DFT results

We ran r²SCAN+U+rVV10 on Cu5FeO8 (space group F-43m) and found that its D_calc is 5.95 g/cm³ and its decomposition energy (negative if stable) is 82 meV/atom.

We ran DFT (r2SCAN) on TiSr4N4 (space group P-1) and found that its D_calc is 4.56 g/cm³, its decomposition energy (negative if stable) is -9 meV/atom and its cohesive energy (E_coh) is 4.59 eV atom⁻¹.

We ran DFT (LDA) on the (101) facet of Ti2Si (space group I4/mcm) and found that its surface energy γ is 2.46 J/m2.

We ran DFT (r2SCAN) on CoFe3B4 (space group Pm) and found that its rigidity modulus is 159 GPa and its Young modulus is 391 GPa.

When SrLaO4 (space group Amm2) is calculated with r²SCAN+rVV10, the highest magnetic moment on any atom is 0.30 μ_B, the μ0M is 0.00 T and the energy advantage of parallel spin alignment over the best alternative arrangement is -2 meV per magnetic atom.

When HfAs2 (space group P4/nmm) is calculated with DFT (r2SCAN), the rigidity modulus is 56 GPa and the Young modulus is 145 GPa.

When TaScO4 (space group Cmmm) is calculated with G0W0 with spin-orbit coupling, the calculated bandgap energy is 4.58 eV.

We ran r²SCAN+rVV10 on TlI-type SnS and found that its D_calc is 5.23 g/cm³, its decomposition energy (negative if stable) is 22 meV/atom and its cohesive energy (E_coh) is 3.74 eV atom⁻¹. In experiments on SnS (Pnma), the cohesive energy is 682 kJ/mol (heats of formation). In experiments on SnS (orthorhombic, Pnma), the density is 5.22 g/cm³ (298 K).

When ordered ZnSnSb1.5As0.5 (space group C2) is calculated with hybrid DFT (HSE06), the calculated minimum direct band gap is 0.46 eV and the calculated Eg (with SOC) is 0.27 eV.

When BiYTe3 (space group R3m) is calculated with r²SCAN+D4, the bulk modulus is 27 GPa.

We ran r²SCAN+rVV10 on Ga3PdSr (space group Cmcm) and found that its magnetization M is 0.00 Bohr magnetons per atom.

We ran r²SCAN+rVV10 on alpha-RuP4 (space group P21/c) (remark: no self-trapped carrier was found) and found that its energy gain upon hole self-trapping is 0.00 eV.

We ran r²SCANh on Zn8ScGa15O32 (space group R-3m) and found that its enthalpy of formation is -2.11 eV atom⁻¹.

We ran DFT (r2SCAN) on Sn3Sr2BaO9 (space group C2) and found that its D_calc is 6.63 g/cm³, its decomposition energy (negative if stable) is 12 meV/atom and its cohesive energy (E_coh) is 5.17 eV atom⁻¹.

When SnGaIn3Sb2Te (space group Cm) is calculated with hybrid DFT (HSE06), the calculated bandgap energy is 0.42 eV.

We ran r²SCAN+rVV10 on K3Ge(OH)S3·H2O (space group P-1) and found that its rigidity modulus is 12 GPa and its Young modulus is 30 GPa.

When Cr2MgSe4 (space group Fd-3m) is calculated with r²SCAN+rVV10, the cell volume per atom is 21.7 A^3/atom.

We ran DFT (r2SCAN) on the (111) surface of Zr4ZnGa3 (space group Pmm2) and found that its surface energy γ is 1.66 J/m2.

We ran DFT (r2SCAN) on AlCdMg14 (space group P-6m2) and found that its {0001} Wulff area fraction is 24.3 %.

When SnLaSe3 (space group P2_1/c) is calculated with DD-r²SCANH with spin-orbit coupling, the calculated bandgap energy is 1.95 eV.

When Zr3PdC (space group Cmcm) is calculated with DFT (r2SCAN), the cell volume per atom is 17.7 A^3/atom.

When Ir7Mn (space group Fm-3m) is calculated with DFT (r2SCAN), the specific surface energy of the easiest face in its most favourable termination is 2.40 J/m2 and the work function Φ for the most stable facet and termination is 5.51 eV.

We ran DFT (r2SCAN) on a neutral S vacancy in Mg3ZnS4 (space group P-43m) and found that its vacancy-induced Δμ_tot is 0.00 μ_B.

When AlCu7 (space group Fm-3m) is calculated with DFT (r2SCAN), the cell volume per atom is 11.8 A^3/atom.